DFT results

With r2SCAN shifted to the HSE06 gap, we obtain for Sr₂AlRuO₆ (space group R3̄m, #166) a calculated absorption edge offset above Eg of 0.23 eV, a direct optical absorption onset E_onset at 10 μm⁻¹ of 3.06 eV, an absorption coefficient at 589 nm from direct transitions of 0.00 per μm and a maximum theoretical PV efficiency for a 0.5-micrometer-thick absorber (direct absorption only) of 7.7 %.
With r2SCAN+U, we obtain for Cr₂TiO₄ (space group I4₁/amd, #141) an in-plane (ab) hole effective mass of 9.8 m_0 and an effective mass of holes in the c direction of 1.9 m_0.
Calculations on Sc₂PtGe₂ (space group P4/mbm, #127) with r2SCAN yield a Sc 3d PDOS at EF (states/eV/Sc atom) of 0.64, a Pt 5d PDOS at EF (states/eV/Pt atom) of 0.23, a Ge 4s PDOS at EF (states/eV/Ge atom) of 0.026 and a Ge 4p PDOS at EF (states/eV/Ge atom) of 0.11.
With r2SCAN, we obtain for V₂NiAl (space group P4/mmm, #123) an imaginary dielectric function ε2 (interband only) at 3 eV of 19 and an imaginary dielectric function ε2 (interband only) at 5 eV of 9.3.
Calculations on Nb(PF6)F4 (space group P-1) with r2SCAN+rVV10 yield an electron effective mass along [100] of 4.4 m_0.
With r2SCAN+rVV10, we obtain for VP2S6 (space group P1) an elastic tensor component C44 of 7.7 GPa, an elastic tensor component C55 of 8.3 GPa, an elastic tensor component C66 of 31.4 GPa, an elastic tensor component C14 of -0.2 GPa, an elastic tensor component C15 of 3.2 GPa and an elastic tensor component C16 of 0.0 GPa.
With r2SCAN with spin–orbit coupling, we obtain for Li₂Ca₅F₁₂ (space group C2/m, #12) a r2SCAN-calculated gap including spin-orbit effects of 7.26 eV.
With r2SCAN, we obtain for BaScMgSn₂ (space group I4̄m2, #119) a Vzz at the Ba nucleus of 1.53 ×10²¹ V/m², a quadrupole asymmetry parameter for barium of 0.00, an absolute value of the nuclear quadrupole coupling constant of barium of 8.73 MHz, a highest NQR transition frequency for Ba of 4.36 MHz, a Vzz at the Sc nucleus of -0.94 ×10²¹ V/m² and a quadrupole asymmetry parameter for scandium of 0.00.
With r2SCAN+U, we obtain for MnInO₃ (space group P6₃/mmc, #194) a me* of 0.76 m_0.
Calculations on LaMg₂Cu₂ (space group I4/mmm, #139) with r2SCAN yield a reflectivity for light of wavelength 450 nm of 51 %, a reflectivity for light of wavelength 550 nm of 69 %, a reflectivity for light of wavelength 633 nm of 70 % and a reflectivity for light of wavelength 650 nm of 70 %.
Calculations on Sc₂Sn₃ (space group Fdd2, #43) with r2SCAN yield a resistivity–mean free path product along the worst axis of 27.3 ×10⁻¹⁶ Ω m².
With r2SCAN+rVV10, we obtain for YVSe₂S₂ (space group P1̄, #2) a bulk modulus of 21 GPa.
With r2SCAN+rVV10, we obtain for Pt₃AlO₈ (space group R3̄m, #166) a Pt 5d PDOS at EF (states/eV/Pt atom) of 0.50, an Al 3p PDOS at EF (states/eV/Al atom) of 0.026 and an O 2p PDOS at EF (states/eV/O atom) of 0.26.
With r2SCAN+rVV10, we obtain for C₁₄H₁₀N₆S₄Zn (space group P2₁2₁2, #18) an average Bader volume of Zn of 11.1 Å3, an average Bader volume of C of 10.4 Å3, an average Bader volume of N of 18.1 Å3, an average Bader volume of H of 5.1 Å3 and an average Bader volume of S of 30.7 Å3.
With r2SCAN+rVV10, we obtain for Y6RuBi2 (space group P-62m) a Ru atomic magnetic moment μ(Ru) of 0.17 Bohr magnetons.
Calculations on Y₄Ir₄Ga (space group C2/m, #12) with r2SCAN yield an average Y Bader charge of 1.69 e, an average Ir Bader charge of -1.74 e and an average Ga Bader charge of 0.21 e.
With r2SCAN, we obtain for MoIrP (space group Pnma, #62) an average Mo Bader charge of 0.89 e, an average Ir Bader charge of -0.62 e and an average P Bader charge of -0.27 e.
With r2SCAN+U, we obtain for Na₂V₃O₅(PO₄)₂ (space group Pccn, #56) a magnetization M of 0.05 Bohr magnetons per atom.
Calculations on the 121Sb Mössbauer spectrum of Sc₃BiSb₂ (space group C2/c, #15) with r2SCAN+rVV10 yield a mean IS (vs. InSb) of 1.33 mm/s.
With r2SCAN, we obtain for La₂AsO₂ (space group I4/mmm, #139) an ε1 at 633 nm of 2.5 and an ε″(633 nm) of 0.23.
Calculations on ZnInBr3 (space group P1) with r2SCAN+rVV10 yield an energy above hull (E_hull) of 22 meV/atom, a cohesive energy per atom of 2.64 eV atom⁻¹ and a mass per unit volume of 4.50 g/cm³.
With r2SCAN, we obtain for NpTa3O10 (space group Fddd) a formation energy of -3.19 eV atom⁻¹.
With r2SCAN, we obtain for Zr₂Mn (space group P3̄m1, #164) an average Zr Bader charge of 0.47 e and an average Mn Bader charge of -0.94 e.
With r2SCAN+U+rVV10, we obtain for Mn2SnCl6 (space group P-31m) an energy separation to the next valence band of the same spin of 0.36 eV.
Calculations on K₃GeSe₃ (space group C2/m, #12) with r2SCAN with spin–orbit coupling yield a valence-band spin splitting of 0.00 meV, a valence-band linear Rashba/Dresselhaus spin-splitting coefficient of 0.00 eV Å, a conduction band spin-splitting energy of 0.00 meV and a conduction-band spin-splitting constant α of 0.00 eV Å.
Calculations on CsAg₂AuS₂ (space group C2/m, #12) with r2SCAN+rVV10 yield an energy above hull (E_hull) of 5 meV/atom, a cohesive energy per atom of 3.36 eV atom⁻¹, a mass per unit volume of 5.97 g/cm³ and an energy of formation including the spin-orbit interaction of -0.508 eV atom⁻¹.
Calculations on Mg₂CoRuSb₂ (space group Ibam, #72) with r2SCAN yield an elastic tensor component C11 of 174 GPa, an elastic tensor component C12 of 52.1 GPa, an elastic tensor component C13 of 47.2 GPa, an elastic tensor component C22 of 160 GPa, an elastic tensor component C23 of 48.5 GPa and an elastic tensor component C33 of 169 GPa.
With r2SCAN+rVV10, we obtain for SbOBr (space group C2/m, #12) an effective electron mass at 14° to the a direction of 0.37 m_0, a b-axis electron effective mass of 0.38 m_0 and an electron effective mass along a direction 14° from the reciprocal axis c* of 0.90 m_0.
With r2SCAN+rVV10, we obtain for AuGaI4 (space group I-4) a ΔE(VB1–VB2) of 0.00 eV.
With r2SCAN+rVV10, we obtain for NaAgSn2Br6 (space group R3) a Vzz at the Na nucleus of 0.21 ×10²¹ V/m², a quadrupole asymmetry parameter for sodium of 0.00, an absolute value of the nuclear quadrupole coupling constant of sodium of 0.529 MHz, a highest NQR transition frequency for Na of 0.264 MHz, a Vzz at the Ag nucleus of 2.09 ×10²¹ V/m² and a quadrupole asymmetry parameter for silver of 0.00.
Calculations on CsBaTmCl₆ (space group P3̄1c, #163) with r2SCAN+rVV10 yield a me* in the ab plane of 0.52 m_0 and an electron effective mass along [001] of 0.59 m_0.
Calculations on ScTiFeCo (space group F-43m) with r2SCAN yield a plasma frequency of 3.79 eV, a √⟨v_F²⟩ of 5.36 ×10⁵ m/s and a figure of merit ρ0λ of 18.5 ×10⁻¹⁶ Ω m².